DFT results

Within HSE, sodium at the silver position (site 2 of 2) in orthorhombic silver thioarsenate (Ag3AsS4) (Pmn21, orthorhombic) (1 of 12 replaced) is found to have a ΔE_sub of -1.70 eV.

Within GGA-PBEsol, nitrogen at the oxygen position (next to 1 Bi) in rhombohedral La6BiO12 (R-3, rhombohedral) (1 of 24 replaced) is found to have a ΔE_sub of 5.00 eV.